Compound	Space group	Theory	Result	experimental value
KO<sub>6</sub>TaU	F-43m, No. 216	r2SCAN	E<sub>f</sub> -3.03 eV/atom	-
Sc5As3P	P4/nmm	r2SCAN	volume per atom 20.0 A^3/atom	-
Y3In	P63/mmc	r2SCAN	largest local moment 0.38 μB; saturation magnetic polarisation J<sub>s</sub> 0.18 T; spin polarization ratio at the Fermi energy (absolute value) 63 %; E(lowest non-FM order) − E(FM) 11 meV per magnetic atom	-
β-BaO<sub>8</sub>P<sub>2</sub>Zr	-	HSE06	calculated bandgap energy 5.68 eV	-
Cs<sub>2</sub>Mn<sub>3</sub>S<sub>4</sub>	C222, No. 21	r2SCAN	bipolar splitting 0.19 eV	-
BiNaTe<sub>2</sub>	I4/mcm, No. 140	HSEsol	E<sub>f</sub> -0.42 eV/atom	-
As<sub>9</sub>Co<sub>4</sub>Te<sub>3</sub>	R3, No. 146	PBE	volume per atom 19.6 A^3/atom	-
HfIr<sub>2</sub>Mn	Fm-3m, No. 225	PBE	E<sub>f</sub> -0.56 eV/atom	-
cerium hexaboride	Pm-3m, No. 221	PBE	total magnetic moment per atom 0.00 μB per atom	-
LiAlTe2	I-42d	r2SCAN with spin-orbit coupling	E<sub>g</sub> (r2SCAN+SOC) 2.52 eV	-
KGe2V3O9	Cmcm	r2SCAN+U	E<sub>f</sub> -2.28 eV/atom	-
Ni2Al2Si	P-3m1	r2SCAN	density ρ 5.13 g/cc; E<sub>coh</sub> 4.83 eV/atom; density of states at the Fermi level 0.19 per eV per atom	-
InGaO3	P63/mmc	PBE	G-modulus 72.9 GPa; modulus of elasticity in tension 191 GPa	-
Ag<sub>2</sub>CrO<sub>2</sub>	P-3m1, No. 164	r2SCAN+rVV10	volume per atom 12.8 A^3/atom	-
AuBaBiO<sub>2</sub>	Cmcm, No. 63	r2SCAN+rVV10	density ρ 8.68 g/cc; E<sub>compound</sub> − E<sub>competing</sub> phases 142 meV atom⁻¹; E<sub>coh</sub> 4.39 eV/atom	-
rhombohedral antimony tritelluride	R-3m, No. 166	HSE06	E<sub>g</sub>^HSE06 0.23 eV	band gap = 0.3 eV (300 K)